formula, space group, case, functional, remark, result
amorphous Ta2O5 with 4.7 OH per nm², -, "reaction C3H9OSi* + H* → C3H10OSi at a full inhibitor layer of (dimethylamino)trimethylsilane (bound by SiMe3(NMe2) + H* → SiC3H9* + C2H7N; 3.9 per nm²), 1.27 nm² cell", transition-state theory on r²SCAN+rVV10, this method missed its lab check on layers' densities and losses; one patch of a glass that a learned potential made; the slab has a lower form, "Arrhenius activation energy in the forward direction at 250 °C 1.11 eV; forward Arrhenius parameter lg(A/s⁻¹) at 250 °C 12.8; decadic logarithm of the rate constant for the forward step in s⁻¹ at 250 °C 2.1; decadic logarithm of the reverse reaction rate constant, k in s⁻¹, at 250 °C 7.8; Arrhenius activation energy for desorption of the gaseous product at 250 °C 0.85 eV; log10(ν_des / s⁻¹) of the gaseous product at 250 °C 19.4"
the Si adatom on Rh-terminated Pnma Rh2Si(100), -, "ideal cut, lowest-energy termination", RPBE, the same calculation in r2SCAN missed its lab check on pure metals' adatoms, "migration barrier along [010] 1.03 eV; Q_∥ (E_f + E_m) for diffusion parallel to [010], stoichiometric crystal at 300 °C 2.42 eV; hopping barrier across [010] 1.14 eV; E_a of diffusion ⊥ [010], formation energy included, stoichiometric crystal at 300 °C 2.53 eV"
aqueous-phase Si–N bond breaking by HCl in silicon nitride modeled by the Si(OH)3-N(SiH3)2 cluster, -, "3 further explicit waters, etchant at 1 mol/L, its parts already together, direct path with no adduct", LC-ωPBE-D3(BJ)/SMD//B3LYP-D4, this method missed its lab check; the change with temperature is unreliable; ωB97M-V's Si-N barriers are far below those from measured etch rates, lg(k/s⁻¹) per bond from Eyring theory at 80 °C and c(preassociated etchant) = 1 mol/L 2.7
a-SiO2 with an OH site density of 4.1 sites/nm², -, "(1-ethyl-1,4-cyclohexadiene)(ethylbenzene)ruthenium adsorbed on a full inhibitor layer of bis(dimethylamino)dimethylsilane (bound by SiMe2(NMe2)2 + H* → SiC4H12N* + C2H7N; 2.1 per nm²), less one molecule per cell,, 1.45 nm² cell", transition-state theory on optB88-vdW//r²SCAN+rVV10, not checked against measurements; one patch of a glass that a learned potential made; the reference layer relaxed to a lower form; the slab has a lower form; with estimated vibrations, Arrhenius activation energy for molecular desorption (250 °C) 1.31 eV; decadic logarithm of the molecular desorption rate constant in s⁻¹ at 150 °C 3.5; decadic logarithm of the molecular desorption rate constant in s⁻¹ at 250 °C 6.5; decadic logarithm of the molecular desorption rate constant in s⁻¹ at 350 °C 8.5
polar o-Hf0.5Zr0.5O2 with 6.25% of the cations replaced by Gd and 1.56% of the O sites left vacant as compensation, -, "(111) film at +2% biaxial strain, one quasi-random Hf15Zr15Gd2O63 cell, single domain, axis 1 the long one and 3 along the polarization as counted from fluorite", DFT (PBEsol), not checked against measurements, C44 73 GPa; C55 54 GPa; C66 92 GPa
tantalum(III) nitride, P-6m2, "free-standing [2-1-10] nanowire (d = 0.92 nm), 18 atoms per repeat, as Ta9N9", DFT (r2SCAN), -, N_broken/N_bulk for bonds no longer than 2.67 Å in the ideal cut 24 %; ratio of undercoordinated to total atoms N_uc/N_tot for the ideal bulk truncation 61 %
"In-Ga-Zn oxide (amorphous, 1:3:2 metal atomic ratio)", -, "Zn atom (bonded to 5 O and 1 H; to 6 O without the defect; 2.12 Å from the defect) at an O vacancy holding one H (charge +1; as H on metal; the missing O was bonded to 1 Ga and 3 Zn; nearest metals Ga at 1.7 Å, Zn at 2.1 Å, Zn at 2.1 Å, Zn at 2.3 Å and Ga at 3.0 Å)", DFT (r2SCAN), "not checked against measurements; a learned potential made the glass; without the cell's charged background, about 0.2 eV higher per unit of positive charge; with the core hole its sign may differ", Zn 1s BE shift (initial state only) vs. mean Zn BE of the defect-free film 0.05 eV; initial-state Zn 1s core-level shift (CLS) from the same atom's binding energy in the pristine structure 0.52 eV
the gas-phase dissociative ionization e⁻ + InMe2(OH) → InMe2 + OH⁺ + 2 e⁻, -, -, CCSD(T)//ωB97X-D3(BJ), not checked against measurements, 0 K thermochemical threshold energy 16.97 eV
bare Ru(0001), -, "reaction Ru(EtCp)(dmpd) → C14H19Ru* + H* (by C-H scission; Ru(EtCp)(dmpd) = (2,4-dimethylpentadienyl)(ethylcyclopentadienyl)ruthenium) at a full inhibitor layer of (dimethylamino)trimethylsilane (bound by SiMe3(NMe2) → SiC5H14N* + ½ H2; 1.9 per nm²), 1.57 nm² cell, gas at 10 Pa", transition-state theory on rev-vdW-DF2//r²SCAN+rVV10, "not checked against measurements; the inhibitors move aside, over an unknown barrier; with estimated vibrations", "Arrhenius activation energy at 250 °C, relative to the adsorbed state 1.03 eV; lg(k/s⁻¹) for the reaction starting from the adsorbed state, 250 °C 4.1; decadic logarithm of the reverse reaction rate constant, k in s⁻¹, at 250 °C 0.7; log10 of the reactive sticking probability at 250 °C -10.1"
Si–Si bond rupture on H₂O attack in aqueous medium (silicon represented by the cluster Si(SiH3)(OH)2–SiH3), -, "3 further explicit waters, in pure water, direct path with no adduct", r²SCAN-D4/SMD//B3LYP-D4, this method missed its lab check, Gibbs free energy of association of the separated reactants into the reactant complex at 25 °C 4.6 kJ mol⁻¹; G_TS1 − ΣG(isolated reactants) at 25 °C (forming Si–O and breaking Si–Si with H transfer) 78.1 kJ mol⁻¹; Gibbs energy with respect to the infinitely separated reactants of the intermediate with the bond cleaved and a new group attached to the centre at 25 °C 63.4 kJ mol⁻¹; Gibbs energy ΔG of transition state 2 (transfer of hydrogen) relative to the infinitely separated reactants at 25 °C 55.2 kJ mol⁻¹; Gibbs free energy of the product complex relative to the separated reactants at 25 °C -95.1 kJ mol⁻¹
"V_O with NH added, near the amorphous Al2O3/amorphous InGaZnO4 interface", -, 0.2 Å into the amorphous InGaZnO4 from interface 1, HISS, one site in one model; a lower structure may be missing; includes a wider rearrangement of the stack; not checked against measurements, "NH binding energy (positive = bound) vs. the free radical, charge state +2 before and after 2.10 eV"
BF3 adsorbed on Ir(111), -, -, rev-vdW-DF2, this method missed its lab check on binding energies, Gibbs adsorption energy within the harmonic approximation at 200 °C and 10 Pa 0.83 eV; Gibbs adsorption energy within the harmonic approximation at 300 °C and 10 Pa 1.03 eV; Gibbs adsorption energy within the harmonic approximation at 400 °C and 10 Pa 1.23 eV